Na3GaI4 [I4/mmm], (100) surface, 12.8 Å film
functional: HSE06
calculated band gap: 3.27 eV

IrPdSi2 [No. 11], (010) facet, 5.3 Å film
functional: mBEEF
density of states within about 0.2 eV of the Fermi level: 0.351 states/eV per atom

CdHgZn3Te5 [R3m], (11-20) surface, 4.4 Å film
functional: HISS
ionization potential: 6.07 eV

Zr8NO2, (10-10) film, about 12 Å thick (on the ordered crystal's own axes), with C for the outermost O
functional: PBEsol
density of states within about 0.2 eV of the Fermi level: 0.758 states/eV per atom

CsTlTe [No. 156], (11-20) facet, 12.4 Å film
functional: HSE06
calculated smallest direct gap: 1.623 eV

Ni5Al [No. 189], (10-10) facet, 11.2 Å film
functional: PBEsol
surface energy: 2.80 J/m2

Ta3W2Mo3 [No. 166], neutral W_Mo defect, 32-atom cell
functional: HISS
density of states within about 0.4 eV of the Fermi level: 0.486 states/eV per atom

chalcopyrite CuInS2, Se_In defect, 1 in 8
functional: PET-OMat-S (machine-learned potential)
substitution energy: 2.75 eV

LaPdIn [No. 157], neutral v_La defect, 27-atom cell
functional: r2SCAN+SOC
density of states within about 0.4 eV of the Fermi level: 0.670 states/eV per atom

BaSbAsO6 [No. 149], (11-20) facet, 7.7 Å film
functional: r2SCAN+rVV10
remark: doubtful: it includes the strain energy of another functional's geometry
surface energy: 1.13 J/m2

Hf3N4 [C2/m]
functional: HSE06
shortest distance between two atoms: 2.107 Å

Ir2CoAl4 [No. 166]
functional: optB86b-vdW
density of states within about 0.2 eV of the Fermi level: 0.536 states/eV per atom

Zn2Sn2As3Sb [No. 1]
functional: HSE06
calculated band gap: 0.50 eV

HfCo3Al2 [No. 164], neutral v_Hf defect, 36-atom cell
functional: HSE06
density of states within about 0.4 eV of the Fermi level: 0.340 states/eV per atom
spin polarisation near the Fermi level: -3.54 %
net spin moment of the cell: 16.74 μB
largest spin moment on one atom: 1.929 μB

CrMnSe4, neutral v_Mn defect in a sheet, 36-atom cell
functional: r2SCAN
height between the outermost atoms: 2.975 Å
mean outward shift of the defect site's first shell of neighbours: -0.049 Å
largest shift of a host atom: 0.104 Å

SnGe3Se3Te [No. 8], (010) facet, 10.1 Å film
functional: PBEsol
surface energy: 0.37 J/m2